GGA-PBEsol run on tetragonal Si₃C₂Ge in I4̄m2 (remark: without LO-TO splitting) finished: highest zone-center phonon = 739 cm-1
r²SCAN run on Al3InB2N6 in P1 finished: lattice constant a = 4.769 Å, lattice constant b = 5.199 Å, lattice constant c = 5.213 Å
GGA-PBE run on orthorhombic GeSn₃O₈ in Immm, N_O (site 3 of 3), substituted fraction x = 1/16 finished: net spin moment of the cell = 1 μB, largest spin moment on one atom = 0.567 μB
PET-OMAD-S (machine-learned potential) run on trigonal Cd₂STe in P3m1, Liᵢ⁰, -0.75% biaxial strain in the (0001) plane of the ordered structure, 36-atom supercell, referenced to the pure elements finished: formation energy = -0.81 eV
PET-OMAD-S (machine-learned potential) run on orthorhombic GaIn₄Sb₅ in Imm2 finished: bulk modulus = 41 GPa
PET-MAD-S 1.6+D3(BJ) (machine-learned potential) run on Hg4TeSe3 in P-43m finished: formation energy = -0.23 eV/atom
GGA-PBEsol run on CoNiPt2 in I4/mmm finished: bulk modulus = 253 GPa
WC run on rhombohedral Zn₅Mg₂O₇ in R3m, Ga_Zn (site 5 of 5), substituted fraction x = 1/15 (remark: doubtful: it includes the strain energy of another functional's geometry) finished: substitution energy = 0.11 eV
mBJ run on RuAl2 in Fddd, neutral Al vacancy, 24-atom cell finished: calculated gap between filled and empty levels = 0.000 eV
GGA-PBE run on triclinic NbTaAl₂N₄O₂ in P1, C_N (site 2 of 4), x_C = 12.5% finished: net spin moment of the cell = 1 μB, largest spin moment on one atom = 0.392 μB
GGA-PBEsol run on InGaNAs in Pmm2 finished: density of states within about 0.4 eV of the Fermi level = 0.250 states/eV per atom, energy of mixing from Ga2NAs and In2NAs in the P-4m2 structure = 6.672 meV/atom
HSE run on CdZnGe2O6 in R3 finished: calculated band gap = 3.51 eV
WC run on BiSbSe₂Te, free-standing 2D crystal (remark: doubtful: it includes the strain energy of another functional's geometry) finished: formation energy = -0.24 eV/atom
GGA-PBE run on tetragonal HfWO₄ in P4̄2₁m finished: density of states within about 0.4 eV of the Fermi level = 0.369 states/eV per atom
GGA-PBEsol run on Nb2SC MAX phase in P63/mmc, neutral Nb vacancy, 32-atom cell finished: mean outward shift of the defect site's first shell of neighbours = -0.042 Å, largest shift of a host atom = 0.088 Å
GGA-PBEsol run on tetragonal Zr₂TiHfO₈ in I4̄2m, Hf_Zr⁰, pure-element reservoirs, 48-atom supercell finished: formation energy = -0.07 eV
GLLB-SC run on pseudobrookite-type Ti₂MgO₅ finished: calculated smallest direct gap = 4.969 eV [observed: band gap 3.4 eV (pseudobrookite)]
DFT-LDA run on hexagonal In₂SeS in P6₃mc, free-standing 2D crystal, 1-layer slab (remark: doubtful) finished: electron affinity = 4.67 eV
DFT-LDA run on Mo2S3Te in P3m1, Re substituting for Mo (next to 6 S), 1 in 8 (remark: doubtful: it includes the strain energy of another functional's geometry) finished: substitution energy = 1.85 eV
GGA-PBE run on hexagonal ZnSe, (0001) biaxial strain, ε_∥ = +2% finished: lattice constant a = 4.131 Å, lattice constant c = 6.565 Å [observed: unstrained ZnSe (wurtzite, P63mc): a = 3.98, c = 6.53 Å]
PBE+D3(BJ) run on orthorhombic SnMgO₂I₂ in Pmm2, free-standing 2D crystal, 2-layer finished: density of states within about 0.2 eV of the Fermi level = 0.298 states/eV per atom
HSE06@PBE run on ZnMgO₂, film with its surfaces parallel to the (110) planes, t_film ≈ 8 Å, surface ∥ parent {100}_cubic finished: electron affinity = 2.89 eV
GGA-PBE run on Ge4TeSe3, sheet finished: formation energy = -0.16 eV/atom
GGA-PBE run on rhombohedral SnPbSSe in R3m finished: lattice constant a = 4.258 Å, lattice constant c = 20.99 Å, density = 6.606 g/cm³, mean distance to the nearest neighbour = 2.948 Å, shortest distance between two atoms = 2.936 Å
DFT-LDA run on monoclinic NiCoGeSi in P2₁/m, (001)-oriented surface, film 5.8 angstroms in thickness finished: work function = 4.34 eV
HSE06@PBE run on GaBP2 in R3m, neutral P-on-Ga antisite, 28-atom cell finished: calculated widest gap near the Fermi level = 0.745 eV, calculated gap between filled and empty levels = 0.725 eV
PBE+D3(BJ) run on BiSbTe2Se in R3m finished: density = 7.208 g/cm³, mean distance to the nearest neighbour = 2.992 Å, lattice constant a = 4.253 Å, lattice constant c = 29.34 Å, mean distance from Te to its 3 nearest neighbours = 3.084 Å, mean distance from Se to its 3 nearest neighbours = 2.900 Å
GGA-PBE run on rhombohedral AlInAsSb in R3m, In_Al⁰, 28-site supercell finished: mean outward shift of the defect site's first shell of neighbours = 0.150 Å, largest shift of a host atom = 0.164 Å
GGA-PBE run on orthorhombic CuMgO₂ in Pmn2₁ finished: density of states within about 0.2 eV of the Fermi level = 0.657 states/eV per atom, spin polarisation near the Fermi level = -49.90 %, largest spin moment on one atom = 0.463 μB
GGA-PBEsol run on monoclinic MoTi₅N₆ in C2/m, (100)-oriented surface, film 8.9 angstroms in thickness finished: work function = 3.49 eV
GGA-PBEsol run on trigonal Pb₃S₂Se in P3̄m1, (112̄0)-oriented surface, film 4.2 angstroms in thickness finished: surface energy = 0.27 J/m2
DFT-LDA run on V2MoRu in Fm-3m (remark: doubtful) finished: mean Fermi velocity = 3.030 10⁵ m/s